First-principles data

At the hybrid DFT (HSE06) level, Ta10Nb (space group No. 12) shows a calculated bandgap of 0.00 eV.